First-principles data

* amorphous SiO₂ with 4.1 OH groups/nm², Zr atom (in C7H11NZr; bonded to N and 5 C, and to 2 O of the surface) of the adsorbed product of the step O-H* + O-Zr(C5H5)(NMe2)2* → (O)2Zr(C5H5)(NMe2)* + HNMe2 (earlier: ZrCp(NMe2)3 binds at O-H and loses NMe2 as HNMe2), coverage 0.69 × 10¹⁴ cm⁻²: HSE06 ΔSCF on r2SCAN+rVV10 geometries (remark: not checked against measurements; one small patch, and a learned potential made the glass; the surface is metastable, as it has a lower form; the product may have lower forms; less sure for a transition metal in a compound) core-level Zr 3d5/2 binding-energy shift (relative to Zr bonded to 3 N and 5 C in gaseous ZrCp(NMe2)3) 2.11 eV
* Ge dangling bond backed by two Si and one Ge near the interface of SiO₂ on relaxed Si₀.₅Ge₀.₅(001), 0.9 Å into the Si0.5Ge0.5 from interface 1, total charge +1, reaction: Ge-H + H in a bond of the channel → bare Ge + H2: HSE06 + transition-state theory with a kT/h prefactor (remark: one path at one site in one model; this method missed its lab check) log10 of the ZPE-corrected forward rate constant in s⁻¹ at 125 °C 0.8, log10 of the ZPE-corrected forward rate constant in s⁻¹ at 400 °C 6.0, common logarithm of the zero-point-corrected back-reaction rate in s⁻¹ at 125 °C 9.1, common logarithm of the zero-point-corrected back-reaction rate in s⁻¹ at 400 °C 10.9
* Ru in P6₃/mmc, (101̄1) surface plane, 16.4 Å slab model cut between planes separated by 1.71 Å, positions optimized in a (1×1) cell, ruthenium site 0.28 Å deeper than the outermost atom: r2SCAN z − z_bulk (z along the outward surface normal) -0.04 Å, displacement parallel to the surface from the ideal bulk site 0.03 Å, net Bader charge -0.05 e, shortest Ru-Ru interatomic distance 2.6 Å
* gas-phase dissociative ionization e⁻ + PhNMe2 → C7H8N⁺ (SMILES C[N]c1ccccc1) + CH3 + 2 e⁻, parent molecule: N,N-dimethylaniline: PBE0-D3(BJ)//ωB97X-D3(BJ) thermodynamic energy threshold E_thr at 0 K 10.56 eV
* Si₂Zr in Cmcm, 0.2 at% Zr above stoichiometry: PBEsol + transition-state theory with r2SCAN vibrations (remark: the same calculation in r2SCAN missed its lab check on diffusion in compounds; a lower path may exist) Arrhenius activation energy of the a-axis mass-transport diffusion coefficient of complete formula units (not a tracer coefficient) at 300 °C 2.25 eV, base-10 logarithm of the formula-unit diffusion coefficient for net, non-tracer transport parallel to a, in cm²/s, at 100 °C -34.4, base-10 logarithm of the formula-unit diffusion coefficient for net, non-tracer transport parallel to a, in cm²/s, at 300 °C -23.7, base-10 logarithm of the formula-unit diffusion coefficient for net, non-tracer transport parallel to a, in cm²/s, at 400 °C -20.7
* an isolated pair of neutral Ca and Hg atoms, lowest electronic state found, head-on collision, by centre-of-mass energy: scalar-relativistic Hartree-Fock (remark: not checked against measurements) apsis of the collision at 1 eV 2.756 Å, apsis of the collision at 3 eV 2.279 Å, apsis of the collision at 10 eV 1.836 Å, apsis of the collision at 30 eV 1.478 Å, apsis of the collision at 100 eV 1.139 Å, apsis of the collision at 300 eV 0.877 Å
* Si(001) with an overlayer of Al₂O₃, mean line of the regular O atoms inside the amorphous Al2O3 in a stack: HSE06 ΔSCF (remark: one small model of the interface) binding energy of the oxygen 1s core level with respect to the top of the silicon valence band, calibrated on one measured line 531.23 eV
* NiSi in Pnma, Y diffusing by the vacancy mechanism, replacing nickel, paired with a nickel vacancy, b the shortest and c the longest axis: r2SCAN (remark: this method missed its lab check) Q at fixed vacancy concentration 0.53 eV
* Rh(111) carrying one adatom, reaction Rh(HCOO)2* + HCOOH(g) → Rh(HCOO)3* + 0.5 H2(g) at the added Rh atom (originally bonded to 3 Rh), 1.55 nm² surface cell: RPBE//r2SCAN+rVV10 (remark: not checked against measurements; a state may be metastable; its electronic state is in doubt; r2SCAN+rVV10's magnetism here may be an artefact) energy change on ligand uptake 0.59 eV
* o-Hf₀.₅Zr₀.₅O₂(100)/a-Al₂O₃ heterostructure, Al atom (bonded to 1 H at 1.69 Å and 4 O at 1.84 to 1.92 Å; bonded to the added H; 3.6 Å into the amorphous Al2O3 from the interface) at interstitial H (charge -1; 2.3 Å into the amorphous Al2O3 from the interface) in a stack: HSE06 ΔSCF (remark: atoms' shifts narrowly missed their lab check; one small model of the interface; the alloy is an ordered stand-in; includes a wider rearrangement of the stack; atoms move off their sites; the frozen core made Al's shifts 12% off in test molecules) ΔBE (Al 2p, same atom, with defect minus without) -0.48 eV
* gaseous Co(NH2NH)(tmeda)Cl, tmeda: tetramethylethylenediamine: ωB97M-V//ωB97X-D3(BJ) multiplicity of the most stable spin state 4
* clean (100) surface of silicon with p(2×2) ordering of buckled dimers, Hf atom (in Cl2Hf; bonded to 2 Cl, and to 3 Si of the surface) of reacted HfCl4 (split into Cl2Hf (on Si) and 2 × Cl (on Si)), coverage 0.85 × 10¹⁴ cm⁻²: PBEsol ΔSCF on r2SCAN+rVV10 geometries (remark: not checked against measurements; other products may be lower; less sure, as electrons probably drifted into a level that the hole pulls down; less sure for a transition metal in a compound) shift in Hf 4f7/2 core ionisation energy relative to hafnium attached to 4 Cl in HfCl₄ gas -3.18 eV
* solid Mo(C5H12N2S)(CO)5 (C5H12N2S has SMILES CN(C)C(=S)N(C)C), P21/c molecular crystal with 4 formula units in the primitive unit cell: r2SCAN-D4//rev-vdW-DF2 (remark: the same calculation in rev-vdW-DF2 missed its lab check on differences between like compounds) E_sub (no ZPE or thermal corrections) 123.3 kJ mol⁻¹, enthalpy of sublimation at 298 K 117.9 kJ mol⁻¹, D4 contribution to ΔE_sub (static) 65.6 kJ mol⁻¹
* lone Sn atom on free-standing graphene with a 4-vacancy cluster comprising one C site and its three adjacent sites: RPBE on r2SCAN+rVV10 geometries (remark: the same calculation in r2SCAN+rVV10 missed its lab check; a lower path may be missing) saddle-point energy for passing through, measured from the free-atom limit 0.87 eV, energy at the top of the pass-through path measured from the adatom state on the pristine monolayer 0.85 eV
* adlayer of acac on Ni(111), 1.32 nm² cell, acac: acetylacetonate: rev-vdW-DF2 work function Φ at 0.8 nm⁻² 4.61 eV, layer-averaged Bader charge of the adsorbates at a surface density of 0.8 nm⁻² -0.91 e, work function Φ at 1.5 nm⁻² 4.12 eV, layer-averaged Bader charge of the adsorbates at a surface density of 1.5 nm⁻² -0.95 e, work function Φ at 2.3 nm⁻² 3.90 eV, layer-averaged Bader charge of the adsorbates at a surface density of 2.3 nm⁻² -0.91 e
* monoclinic ZrO₂(1̄11) with a bridging hydroxyl coverage of 4.5 OH/nm², reaction OH* + EtSH → SEt* + H2O (surface group's replacement), 1.33 nm² surface cell: HSE06-D3(BJ)//r2SCAN+rVV10 (remark: not checked against measurements; the product isn't quite the equation's) energy of reaction between isolated reactants and isolated products -0.50 eV, reaction energy from separated reactants to adsorbed products, before desorption -1.52 eV, desorption energy of the gas-phase product 1.02 eV
* the gas-phase dissociative ionization e⁻ + AlH2I → AlHI + H⁺ + 2 e⁻: CCSD(T)//ωB97X-D3(BJ) (remark: not checked against measurements) thermodynamic energy threshold E_thr at 0 K 17.10 eV
* bare Pt(111), reaction [C5H6O2]H* + Hf(NMe2)4 → [C5H6O2]Hf(NMe2)3* + HNMe2 (Hf(NMe2)4 = tetrakis(dimethylamido)hafnium) at a full inhibitor layer of acetylacetone (enol) (bound by Hacac → C5H7O2* + ½ H2; 2.4 per nm²), 1.67 nm² cell, gas at 10 Pa: transition-state theory on optB88-vdW//r2SCAN+rVV10 (remark: not checked against measurements; with estimated vibrations) log₁₀ of the net reaction rate per surface site (s⁻¹) at 150 °C, side reactions ignored 4.1, log₁₀ of the net reaction rate per surface site (s⁻¹) at 250 °C, side reactions ignored 2.9, log₁₀ of the net reaction rate per surface site (s⁻¹) at 350 °C, side reactions ignored 1.5
* AlEt3 adsorbed on bare CoSi2(111), ending in a Si-Co-Si trilayer, not dissociated, surface concentration 0.91E14 cm-2: r2SCAN+rVV10 (remark: at best metastable, as a reacted form is lower in r2SCAN+rVV10) adsorption-induced deformation energy of the surface 0.78 eV, adsorbate deformation energy 2.05 eV, interaction energy between the deformed adsorbate and the deformed surface -3.84 eV, adsorption energy contribution from nonlocal vdW correlation -0.65 eV
* clean GaN(101̄0) slab, Cl atom (in C2H6ClSi; bonded to Si, and to Ga of the surface) of reacted SiMe3Cl (split into C2H6ClSi (on Ga and N) and CH3 (on Ga)), coverage 1.01 × 10¹⁴ cm⁻²: PBEsol ΔSCF on r2SCAN+rVV10 geometries (remark: not checked against measurements; other products may be lower) Cl 2p3/2 XPS chemical shift from Cl bound to Si in gas-phase chlorotrimethylsilane (TMSCl) -0.11 eV
* CH3N(CH)CHCN(CH2)CH3 adsorbed on Co(0001): rev-vdW-DF2 shortest C–Co bond length between adsorbate and surface 1.90 Å, shortest N–Co bond length between adsorbate and surface 2.02 Å, maximum C–N bond distance in the adsorbate 1.47 Å, r(C–C) within the adsorbate 1.43 Å
* Si4O5N2 on Si(001), Si dangling bond (backed by three Si, a centre of the Pb family) near the interface, 0.9 Å into the Si from interface 1, total charge +1, reaction: Si-H + H on an anion → bare Si + H2: HISS (remark: one path at one site in one model; the H2 is bound to the site; the same calculation in HSE06 missed its lab check) Ea (forward) 1.21 eV, barrier height for the reverse reaction 0.29 eV, reaction energy, ΔE 0.92 eV
* low-density non-crystalline InGaZnO₄ (mass density 5.53 g/cm³), O atom (bonded to 1 In, 1 Ga and 1 Zn at 1.82 to 2.18 Å), defect-free, melt-quenched sample 8: r2SCAN (remark: such values missed their lab check; a learned potential made the glass) ¹⁷O quadrupole coupling constant (C_Q) 4.43 MHz, η (EFG) 0.27
* the gas-phase dissociative ionization e⁻ + iPr → CMe2⁺ + H + 2 e⁻, parent molecule: isopropyl radical: ωB97M-V//ωB97X-D3(BJ) (remark: not checked against measurements) thermodynamic energy threshold E_thr at 0 K 11.84 eV